Q: What does rev-vdW-DF2 give for AlI3 adsorbed on Al/Sc-terminated Al3Sc(111) precovered with 2.5 (MeCp) per nm² (surface cell area 2.03 nm²) (remark: the surface itself rearranges; it may split as it lands; may include a further rebuilding of the surface)?
A: The shortest bond from adsorbate Al to surface Al is 2.72 Å, the shortest bond from adsorbate Al to surface Sc is 2.98 Å, the shortest bond from adsorbate I to surface Sc is 2.94 Å, the shortest bond from adsorbate I to surface Al is 3.17 Å and the longest Al-I bond length within the adsorbate is 2.98 Å.

Task: estimate the rev-vdW-DF2 result for Al(CH₃)₂ adsorbed on Al-terminated RuAl(100) precovered with 16.7 O per nm² (surface cell area 1.07 nm²) (remark: the surface itself rearranges; the layer rearranges into a lower form than its reference; an adsorbed state may be short-lived).
Answer: shortest bond from adsorbate Al to surface Al 3.12 Å, longest Al-C bond length within the adsorbate 1.97 Å and C-H bond length within the adsorbate 1.10 Å

Task: estimate the rev-vdW-DF2 result for Al(EtCp)(CH3)2 adsorbed on Al-terminated NiAl(100) (remark: an adsorbate's ring lies on the surface, and has nearly left its metal).
Answer: shortest bond from adsorbate Al to surface Al 2.67 Å, shortest bond from adsorbate C to surface Al 2.03 Å, longest Al-C bond length within the adsorbate 2.38 Å and longest C-C bond length within the adsorbate 1.57 Å

Task: estimate the rev-vdW-DF2 result for AlH2(iPr-amd) adsorbed on Al/Cu-terminated η2-CuAl(001) (axes b < c < a) (iPr-amd: N,N'-diisopropylacetamidinate).
Answer: shortest bond from adsorbate Al to surface Al 2.63 Å, shortest bond from adsorbate Al to surface Cu 2.64 Å, shortest bond from adsorbate N to surface Al 2.08 Å, shortest bond from adsorbate H to surface Al 1.75 Å, Al-C bond length within the adsorbate 2.46 Å and longest C-C bond length within the adsorbate 1.53 Å

Q: What does rev-vdW-DF2 give for Al(CH3)2F adsorbed on Al-terminated Ni2Al3(10-11)?
A: The shortest bond from adsorbate Al to surface Al is 2.66 Å, the shortest bond from adsorbate F to surface Al is 1.82 Å, the longest Al-C bond length within the adsorbate is 1.98 Å and the Al-F bond length within the adsorbate is 1.90 Å.